Simulation summary

Task: estimate the r2SCAN+rVV10 result for the band of the twist of SiH2 bonded to Cl and Sn (one mode per cell) at the reacting site after the step SiH2Cl2(g) → SiH2Cl* + Cl* (at the two atoms of one dimer (bare Si and bare Sn)) on otherwise H-terminated Si(001)-2×1 (in-plane cell area of 2.4 nm²) (remark: not checked against measurements; the product may have lower forms).
Answer: IIR per cell (E ⊥ surface) 0.7 km/mol

Task: estimate the RPBE//r2SCAN+rVV10 result for the reaction O-AlBr2* + NH3 → O-AlBr(NH2)* + HBr (co-reactant's ligand exchange; following O-H* + AlBr3 → O-AlBr2* + HBr; the grafted Al is bonded to one O and one OH of the surface) on α-cristobalite SiO2(101) with 4.9 single silanols per nm² (1.63 nm² cell) (remark: not checked against measurements; includes a rearrangement of the surface).
Answer: energy change on reactant adsorption (adsorbed minus separated) -1.05 eV

Q: What does r2SCAN with HSE06 band edges give for C_Zn in ordered Mg0.125Zn0.875Se (space group F-43m, cubic) (site 24g of an ordered alloy, 4 Se neighbours, ⟨d⟩ = 2.46 Å) (remark: such peaks were too low in GaN)?
A: The PL peak position for radiative hole capture by the 0 charge state is 0.71 eV.

Q: What does r2SCAN with half a core hole give for the mean spectrum of 8 random O atoms in amorphous InGaO_x (In/Ga = 1/2) (sample 8, generated by quenching, no defect introduced, smeared by 1 eV, energy axis anchored to the peak position measured for ZnO) (remark: such values missed their lab check; a learned potential made the glass)?
A: The rising-edge energy at 0.25 Mb in the O K-edge absorption spectrum is 532.49 eV, the center of gravity of the O K-edge absorption from 528 to 548 eV is 539.16 eV and the energy position E_max of the only O K-edge XAS maximum is 537.3 eV.